Computed values

Compound; System; Theory; Result
gaseous CrCp⁺; quintet, cation of: (cyclopentadienyl)chromium; ωB97X-D3(BJ); "shortest Cr-C distance (center to ligand) 2.205 Å; longest Cr-C distance (center to ligand) 2.268 Å"
gaseous Cr(CO)2; name: dicarbonylchromium; ωB97X-D3(BJ); "shortest Cr-C distance (center to ligand) 1.977 Å; longest Cr-C distance (center to ligand) 2.011 Å; C-Cr-C angle 180 degrees"
gaseous Cr(CO)5(NH3); -; PBE0-D3(BJ); "shortest Cr-C distance (centre to ligand) 1.833 Å; longest Cr-C distance (centre to ligand) 1.884 Å; Cr-N distance (centre to ligand) 2.197 Å; intrinsic atomic orbital charge on the central Cr 0.35 e; Bader charge on the central Cr 1.18 e"
gaseous Cr(CO)5(SMe2); -; PBE0-D3(BJ); "shortest Cr-C distance (centre to ligand) 1.841 Å; longest Cr-C distance (centre to ligand) 1.880 Å; Cr-S distance (centre to ligand) 2.405 Å; intrinsic atomic orbital charge on the central Cr 0.28 e; Bader charge on the central Cr 1.13 e"